{"formula": "aqueous [Co(C2H5O7P2)(H2O)3]", "case": "octahedral, quintet, ligand bound by 1 alcohol O and 2 phosphoryl O, protonated at phosphoryl O ×2; ligand, in any protonation state: 1-hydroxyethane-1,1-diphosphonate", "xc": "ωB97M-V/SMD//B3LYP-D4 with no outer waters", "remark": "a ligand is largely a radical, so the oxidation state is only formal", "Wiberg bond order from Co to the ligand's alcohol O": 0.20, "lowest Wiberg bond order from Co to the ligand's phosphoryl O": 0.17, "highest Wiberg bond order from Co to the ligand's phosphoryl O": 0.18, "Wiberg bond order from Co to water": 0.16}